Calculated properties

Calculations on MgSn2Se3 (#164) with PBEsol yield an E_form of -0.67 eV/atom. Calculations on GaAl4N5 (Imm2) with r²SCAN yield an E_form of -1.42 eV/atom. Calculations on Sn5S4Se (#166) with vdW-DF-cx yield an E_form of -0.56 eV/atom. With PET-OMat-S (machine-learned potential), we obtain for ZnZrRuRh (F-43m) an E_form of -0.53 eV/atom.